Simulation summary

Compound & Space group & Case & Functional & *OOH adsorption energy ΔE from RPBE [eV] \\
\hline
AgPd$_{7}$O$_{12}$(001) & Pm, no. 6 & slab: large & RPBE & 4.67 \\